Calculated properties

Calculations on the (100) surface of Ge1 Hf1 Se1 in P4/nmm (7.4 Å film) with HSE06 hybrid DFT yield a theoretical lowest direct bandgap of 0.175 eV. With r2SCAN+rVV10, we obtain for the (100) surface of Ca1 Ni2 O5 in Pmmn (3.6 Å film) a maximum site-projected spin moment of 0.690 μB. Calculations on Ca1 Ga2 N4 Si1 in I4̄2m with r2SCAN meta-GGA yield a m_e* of 0.24 m_e. Calculations on a neutral V_Co center in Co1 Sb1 Zn1 in F4̄3m (24-atom cell) with MS-PBEl yield a mean density of states in a window of roughly ±0.4 eV centred on E_F of 0.669 states/eV per atom. With r2SCAN+SOC, we obtain for a Ga_Hg center (site 1 of 2) in Hg2 Mg1 Te5 Zn2 in R3m (1 in 8) (remark: doubtful: it includes the strain energy of another functional's geometry) a substitutional energy of 0.47 eV. Calculations on a neutral V_Mg center (next to 1 Al, 10 Mg and 1 Sn) in Al1 Mg14 Sn1 in P312 (48-atom cell, from the pure elements) with DFT (PBEsol) yield an energy of formation of 0.71 eV. Calculations on the (110) surface of Cs2 F6 Hg1 in Fm3̄m (12.8 Å film) with DFT (PBEsol) (remark: doubtful: the cells may be in different spin or electronic states, so their differences needn't come from the stated change) yield a mean density of states in a window of roughly ±0.2 eV centred on E_F of 1.113 states/eV per atom. With DFT (PBEsol), we obtain for the (100) surface of Rh2 Sr1 Zn2 in I4/mmm (10.6 Å film) a mean density of states in a window of roughly ±0.2 eV centred on E_F of 0.700 states/eV per atom.